Simulation summary

At the GGA-PBEsol level, ordered RhSbSe0.25S0.75 (space group R3) shows a volume of 18 Å³ per atom. At the PET-OMAD-S+D3(BJ) (machine-learned potential) level, CS2 (space group Cmce) (remark: doubtful: it relaxed to a cell whose proportions differ from the given one's by over 8%) shows a lowest optical phonon at the zone centre (negative if imaginary) of 43.62 cm⁻¹. At the r2SCAN meta-GGA level, ScMnGe (space group Pnma) shows a density of states within about 0.4 eV of the Fermi level of 0.642 states/eV per atom and a largest spin moment on one atom of 3.348 μB. At the GGA-PBEsol level, Rb2O (space group Fm-3m) (on the lattice of K2O) shows a calculated smallest direct gap of 2.697 eV. According to DFT-LDA, MnIr2 (space group Cmcm) (remark: not the ground state; doubtful: it includes the strain energy of another functional's geometry) has a formation energy of -0.1 eV per atom. According to HSE06 hybrid DFT, AgOY3 (space group P4/mbm) has a density of states within about 0.2 eV of the Fermi level of 0.546 states/eV per atom. At the PBE+U level, V4Zn2O9 (space group P1) shows a formation energy of -2.3 eV per atom. According to HSE06+BSE, O6Sc2SnZn (space group R3) (fixed ZnIn2SnO6 cell) (remark: doubtful: differences from other cells or methods may come from unequal k-meshes, smearings or other settings) has a refractive index at 589 nm of 2.134. According to r2SCAN meta-GGA, ordered LaP0.8Sb0.2 (space group C2/m) ((001)-plane biaxial strain: +0.5%) has a calculated band gap of 0.0 eV. According to r2SCAN meta-GGA, TaNb2VN4 (space group Pmm2) (+3% biaxial strain in the (001) plane, other dimensions held) has an energy relative to the unstrained cell of 45.99 meV/atom and a mean in-plane stress, positive in tension of 22.56 GPa. At the HSE06 hybrid DFT level, Sn3Ge4Si3 (space group Imm2) shows a calculated band gap of 0.7 eV. According to GGA-PBEsol, AlB4Fe3 (space group Pmmm) has a density of states within about 0.2 eV of the Fermi level of 0.539 states/eV per atom, a spin polarisation near the Fermi level of -35.53 %, a largest spin moment on one atom of 1.145 μB, a magnetocrystalline anisotropy (positive for an easy axis) of 0.016 meV/atom, a magnetocrystalline anisotropy per volume (positive for an easy axis) of 0.320 MJ/m³ and an orbital moment of the most magnetic element of 0.002 μB. According to GGA-PBEsol, Ba3Sr3Pb2SbGe3 (space group C2) has a bulk modulus of 33 GPa. At the r2SCAN meta-GGA level, ordered Ga0.5Al0.5Sb0.5As0.5 (space group Pmm2) shows a volume of 26 Å³ per atom. At the GGA-PBEsol level, SnZn4S3Se2 (space group Imm2) shows a formation energy of -0.6 eV per atom. At the HSE06 hybrid DFT level, Ag2BiO6P (space group C2/m) shows a formation energy of -1.1 eV per atom. According to GGA-PBEsol, ordered MgTe0.25Se0.25S2.5 (space group P-1) (2 GPa) has a density of states within about 0.4 eV of the Fermi level of 0.207 states/eV per atom. According to GGA-PBEsol, Ti5Mg2 (space group C2/m) (+2.25% uniaxial strain along [010]) has a volume of 18 Å³ per atom. At the GGA-PBEsol level, RbLiIrF6 (space group P312) (remark: doubtful; without LO-TO splitting) shows a highest zone-center phonon of 596 cm⁻¹. At the PET-OMat-S (machine-learned potential) level, Cr5Ni (space group Cmmm) shows a lowest optical phonon at the zone centre (negative if imaginary) of 105.2 cm⁻¹. At the rVV10 level, C6H18F2N2Pd (space group C2/m) (remark: doubtful) shows an electron effective mass of 1.98 electron masses. According to r2SCAN meta-GGA, Ca2Au4GaGe3 (space group P-4m2) (on the lattice of Ba2Au4GaGe3) has a density of states within about 0.2 eV of the Fermi level of 0.440 states/eV per atom. At the PET-MAD-S 1.6 (machine-learned potential) level, BiHInNa (space group P63mc) shows a volume of 26 Å³ per atom. According to DD-PBE0, AgAlCdTe3 (space group Cm) has a calculated smallest direct gap of 1.039 eV.